Mn₂(CN₂)S₂ in C2/m by r2SCAN+rVV10 => mean atomic volume 15.0 Å3/atom
Ga2SiN3 in Pnnm by r²SCAN => mean atomic volume 11.5 Å3/atom